Simulation summary

| Crystal | Functional | Remark | Result |
|---|---|---|---|
| cubic Si(110) on orthorhombic YFeO3(100) | r2SCAN+rVV10 | - | work of separation W_sep 2.69 J/m^2; smallest cross-interface atomic separation 1.69 Å; interface dipole Δ 0.957 eV |
| tetragonal TaO2(100) on trigonal SnSe2(0001) | r2SCAN+rVV10 | this method failed a lab check: work of separation | work of separation W_sep 0.720 J/m^2 |
| tetragonal Cu2ZnGeS4(001) on 4H SiC(11-20) | r2SCAN+rVV10 | - | work of separation W_sep 1.34 J/m^2; smallest cross-interface atomic separation 1.98 Å; interface dipole Δ -1.03 eV |
| half-Heusler LiZnP(110) on tetragonal SnO2(100) | r2SCAN+rVV10 | - | work of separation W_sep 1.05 J/m^2; smallest cross-interface atomic separation 1.68 Å; interface dipole Δ -1.80 eV |
| Fm-3m TaC(100) on P4/mbm RbAlF4(001) | r2SCAN+rVV10 | this method failed a lab check: work of separation | work of separation W_sep 0.192 J/m^2 |
| P4/mmm FePt(001) on Fm-3m TiN(100) | r2SCAN+rVV10 | - | work of separation W_sep 2.43 J/m^2; smallest cross-interface atomic separation 1.97 Å; Φ(FePt) − Φ(TiN) 1.81 eV |
| hexagonal Mg(0001) on Heusler Co2MnSn(111) | r2SCAN+rVV10 | - | work of separation W_sep 2.92 J/m^2; smallest cross-interface atomic separation 2.45 Å; Φ(Mg) − Φ(Co2MnSn) -0.216 eV |
| tetragonal MgF2(100) on half-Heusler ZrCoBi(110) | r2SCAN+rVV10 | - | work of separation W_sep 0.542 J/m^2; smallest cross-interface atomic separation 2.29 Å; interface dipole Δ 0.174 eV |